When Al2 Cu1 Ru1 (space group Fm-3m) is calculated with r2SCAN, the lowest optical phonon frequency at Γ (imaginary shown as negative) is 161.7 cm⁻¹, the EPC constant λ is 0.356 and the electronic mean free path at T = 300 K is 9.712 nm.
When NiAg (space group R-3m) is calculated with r2SCAN, the lowest optical phonon frequency at Γ (imaginary shown as negative) is 56.10 cm⁻¹.
When P1 Ta1 (space group Cmcm) is calculated with PET-MAD-S 1.6 (machine-learned potential), the lowest optical phonon frequency at Γ (imaginary shown as negative) is 84.61 cm⁻¹.
When Ag1 As1 In2 S2 (space group I-4m2) (under 4 GPa) is calculated with HSE06, the lowest optical phonon frequency at Γ (imaginary shown as negative) is 35.11 cm⁻¹.
When Nb1 Ru1 Si1 (space group P-6m2) (ε_biax = +3% in the (10-10) plane) is calculated with HSE06, the lowest optical phonon frequency at Γ (imaginary shown as negative) is 121.2 cm⁻¹.
We ran PET-OMat-S (machine-learned potential) on Hf2 Pb3 Zr1 (space group Cmmm) and found that its lowest optical phonon frequency at Γ (imaginary shown as negative) is 53.06 cm⁻¹.
When NaScBi2O6 (space group R3) is calculated with r2SCAN+D3(BJ)-ATM, the lowest optical phonon frequency at Γ (imaginary shown as negative) is 113.8 cm⁻¹.
When NaTaAs2 (space group I-42d) is calculated with HSE06, the lowest optical phonon frequency at Γ (imaginary shown as negative) is 39.75 cm⁻¹.
We ran PBEsol on Co2 Mo1 Nb2 Ta1 (space group Cmmm) (in the TaNb2W2Mo lattice) and found that its lowest optical phonon frequency at Γ (imaginary shown as negative) is 39.30 cm⁻¹.
We ran HSE06 on NaLi3Be2S4 (space group Cm) and found that its lowest optical phonon frequency at Γ (imaginary shown as negative) is 51.26 cm⁻¹.
When Fe1 Nb10 Re1 (space group I4/mmm) is calculated with MACE-MPA-0 (machine-learned potential), the lowest optical phonon frequency at Γ (imaginary shown as negative) is 73.53 cm⁻¹.
When Cl5 F3 Ni2 (space group Cm) (in the Pd2Cl5F3 lattice) is calculated with MACE-MPA-0 (machine-learned potential), the lowest optical phonon frequency at Γ (imaginary shown as negative) is -31.91 cm⁻¹.
When Cl4 S1 W1 (space group P-1) (under 0.5 GPa) is calculated with rVV10, the lowest optical phonon frequency at Γ (imaginary shown as negative) is 48.11 cm⁻¹.
We ran PET-MAD-S 1.6 (machine-learned potential) on Al4 As1 N1 P2 (space group Pmm2) and found that its lowest optical phonon frequency at Γ (imaginary shown as negative) is 109.6 cm⁻¹.
We ran PBEsol on Ba1 Be1 Ca1 Sb2 (space group Cmc2_1) (ε_biax = -0.8% in the (100) plane) and found that its lowest optical phonon frequency at Γ (imaginary shown as negative) is 53.93 cm⁻¹.
When Cu2 Hg1 S4 Si1 (space group Pc) (+3% shear deformation between [001] and [010]) is calculated with HSE06, the lowest optical phonon frequency at Γ (imaginary shown as negative) is 40.59 cm⁻¹.